{"compound": "gaseous [GaCl2(NH2)]2", "method": "PBE0-D3(BJ)", "r(Ga-Cl) between the central atom and the ligand [Å]": 2.136, "r(Ga-N) between the central atom and the ligand [Å]": 1.980, "intrinsic atomic orbital partial charge on the central gallium [e]": 0.88, "q(Ga) of the central atom from Bader analysis [e]": 1.69, "central atom–central atom distance [Å]": 2.863}
{"compound": "the gas-phase protolysis GaF3 + HCl → GaClF2 + HF", "method": "ωB97X-D3(BJ)", "interatomic distance R(Ga-Cl) of the newly created bond in the first product [Å]": 2.09, "MBO of the newly formed Ga–Cl bond in product 1": 1.22, "Hirshfeld stockholder charge on the first product's gallium atom [e]": 0.72, "d(H–F) of the new bond in the second product [Å]": 0.93, "Mayer bond order of the new H-F bond in the second product": 0.97}
{"compound": "gaseous GaCl(OiPr)⁺", "system": "singlet, cation of: chloro(isopropoxo)gallium", "method": "ωB97X-D3(BJ)", "remark": "the ion is at best metastable", "R_Ga–Cl [Å]": 2.027, "R_Ga–O [Å]": 1.707, "angle between the Ga–Cl and Ga–O bonds [°]": 172}
{"compound": "gaseous GaCl(PH3)⁻", "system": "doublet, anion of: chloro(phosphine)gallium", "method": "ωB97X-D3(BJ)", "R_Ga–Cl [Å]": 2.463, "R_Ga–P [Å]": 3.004, "angle between the Ga–Cl and Ga–P bonds [°]": 70}
{"compound": "gaseous GaCl3(NMe3)", "method": "PBE0-D3(BJ)", "r(Ga-Cl) between the central atom and the ligand [Å]": 2.154, "r(Ga-N) between the central atom and the ligand [Å]": 2.059, "intrinsic atomic orbital partial charge on the central gallium [e]": 0.75, "q(Ga) of the central atom from Bader analysis [e]": 1.66}
{"compound": "gaseous GaCl(NEtMe)", "system": "name: chloro(ethylmethylamido)gallium", "method": "ωB97X-D3(BJ)", "R_Ga–Cl [Å]": 2.176, "R_Ga–N [Å]": 1.832, "angle between the Ga–Cl and Ga–N bonds [°]": 115}
{"compound": "gaseous GaCl2(iPr-amd)", "system": "iPr-amd: N,N'-diisopropylacetamidinato", "method": "PBE0-D3(BJ)", "r(Ga-Cl) between the central atom and the ligand [Å]": 2.145, "minimum Ga-N distance from the central atom to a ligand [Å]": 1.960, "max. Ga-N bond length (central atom to ligand) [Å]": 1.963, "intrinsic atomic orbital partial charge on the central gallium [e]": 0.84, "q(Ga) of the central atom from Bader analysis [e]": 1.70}
{"compound": "gaseous GaCl2(NHMe)", "method": "PBE0-D3(BJ)", "r(Ga-Cl) between the central atom and the ligand [Å]": 2.116, "r(Ga-N) between the central atom and the ligand [Å]": 1.781, "intrinsic atomic orbital partial charge on the central gallium [e]": 0.89, "q(Ga) of the central atom from Bader analysis [e]": 1.63}